Simulation summary

| Formula | Symmetry | Theory | Calculated bandgap energy [eV] |
|---|---|---|---|
| AgPdF₄ | I4/mcm, no. 140 | HSE06 | 0.85 |
| K₄NaF₅ | R-3m, no. 166 | HSE06 | 8.19 |